Computed values

With PBEsol against the same structure relaxed again, we obtain for ZnPdPr (P-62m, no. 189) (compare: structure) a PBEsol energy above the lower-energy polymorph reported for this attempt of 15 meV atom⁻¹.